{"formula": "Si2H6* + F* → SiH3SiH2* + HF* on Ir(111) (11.6 F/nm² precoverage)", "case": "1.03 nm² surface supercell", "xc": "harmonic transition-state theory on RPBE//rev-vdW-DF2", "remark": "a pose with a barely broken bond is lower; an adsorbate has partly split; an adsorbed state may be short-lived; it may split as it lands; only an estimate, as no saddle converged; may be too fast, as any rise to the separated fragments isn't counted", "log10 of the forward rate constant in s⁻¹ (200 °C, per site at unit coverages)": 8.0, "log10 of the forward rate constant in s⁻¹ (300 °C, per site at unit coverages)": 8.9, "log10 of the forward rate constant in s⁻¹ (400 °C, per site at unit coverages)": 9.5}